| crystal | space group | case | theory | result |
|---|---|---|---|---|
| PtSrGe3 | No. 107 | +3.6% uniaxial strain along [001], other dimensions held | PBEsol | N(E) within ~0.2 eV of EF 0.328 states/eV per atom; E_strain 10.36 meV/atom; uniaxial stress (tension positive) 4.454 GPa |
| NbTa3 | P42/mmc | - | PBEsol+DMFT | largest screened d-shell local moment in the paramagnetic phase 0.094 μ_B; largest instantaneous d-shell moment m_inst 1.732 μ_B; effective mass enhancement 1.025 |